First-principles data

crystal, symmetry, theory, density of states at the Fermi level [per eV per atom]
RhPdSn, P63/mmc, DFT (r2SCAN), 0.36
Sr2Ca3As3, P63/mcm, r2SCAN+rVV10, 0.091
Ti6FeRu, I4/mmm, DFT (r2SCAN), 1.02
Mn (manganese), P4132, DFT (r2SCAN), 0.32